Calculated properties

DFT (r2SCAN) gives a Si dangling bond (backed by three C) with added SH near the interface of Al2O3 on 4H-SiC(0001) (4H-SiC(0001) Si-face/Al2O3, interface no. 1, 0.9 Å on the semiconductor side) (remark: one site in one model; a metastable level in HSE06; a lower structure may be missing; the passivant also bonds to other atoms; the passivant doesn't stay bonded at the defect; the defect moves or rebonds away from this site; a nearby site is lower; a lower state of another sort isn't counted; its depth differs with its charge; the same calculation in HSE06 missed its lab check) a transition level above valence band of 4H-SiC (+1/0) of 0.22 eV.

DFT (r2SCAN) predicts that a missing Si atom near the SiO2/4H-SiC(11-20) interface (site bonded to 3 C + 1 O, 4H-SiC region, 0.7 Å from interface 1) (remark: one site in one model; the defect moves or rebonds away from this site; includes a wider rearrangement of the stack; the same calculation in HSE06 missed its lab check) has a transition level above valence band of 4H-SiC (+2/+1) of 1.05 eV.